Simulation summary

formula	system	functional	remark	result
gas-phase dissociative electron attachment e⁻ + Ni(CO)3(OH2) → Ni(CO)2(OH2)⁻ (as loosely held pieces) + CO	-	ωB97M-V//ωB97X-D3(BJ)	not checked against measurements; the double hybrid and the other functionals disagree	thermochemical threshold energy at 0 K 0.57 eV
4H-SiC	O_C-O_i pair, 4H polytype, charge +1, spin 1/2, on the hexagonal site of C, about Cs symmetry, nucleus: O with 1 C at 1.43 Å and 1 Si at 1.59 Å, part of the defect, 2.39 Å from the atom with the most spin	HSE06	this charge is never the stable one	isotropic ¹⁷O hyperfine coupling a -33.3 MHz; axial ¹⁷O hyperfine coupling b (A∥ = a + 2b) -3.35 MHz; quadrupole coupling eQVzz/h of ¹⁷O -8.31 MHz; field-gradient asymmetry η 0.42; net spin on the atom (in its Voronoi cell) 0.029 electrons; net s spin on the atom (in its PAW sphere) 0.004 electrons
Σ31 (7-32)[11-2] symmetric tilt grain boundary in fcc Al	-	PBEsol	not checked against measurements	work of separation 1.83 J/m²
a-Si3N4 surface bearing 4.3 NH2 groups and 4.3 NH groups per nm²	reaction Mo(CO)6 → Mo(CO)5* + CO at a full inhibitor layer of hexafluoroacetylacetone (enol) (bound by Hhfac + NH2* → C5HO2F6* + NH3; 1.7 per nm²), A = 1.16 nm², P = 10 Pa	transition-state theory on ωB97M-V//r²SCAN+rVV10	not checked against measurements; its edge-sharing tetrahedra may be unusually reactive; one patch of a glass that a learned potential made; the slab has a lower form; with estimated vibrations	log10 of the rate constant of the reaction from the adsorbed state in s⁻¹ (250 °C) -7.1